wurtzite GaN in P63mc, Fe on Ga's site next to interstitial Li, charge 0, spin 2, about Cs symmetry, nucleus: Ga with 4 N at 1.91 to 1.97 Å, 3.19 Å from the atom with the most spin; DD-PBE0 on HSE06 geometries (remark: the isotropic part lacks core polarization); isotropic ⁶⁹Ga hyperfine coupling a 10.0 MHz; axial ⁶⁹Ga hyperfine coupling b (A∥ = a + 2b) 0.85 MHz
beta-gallia, Li–F complex (LiGa–FO), charge 0, spin 1/2, on the Ga site with 4 O at a mean 1.84 Å and the O site with 3 Ga at a mean 1.91 Å, about C1 symmetry, nucleus: Ga with 4 O at 1.82 to 1.89 Å, 1.89 Å from the atom with the most spin; HSE (remark: the isotropic part lacks core polarization); isotropic ⁶⁹Ga hyperfine coupling a -81.2 MHz; axial ⁶⁹Ga hyperfine coupling b (A∥ = a + 2b) 1.35 MHz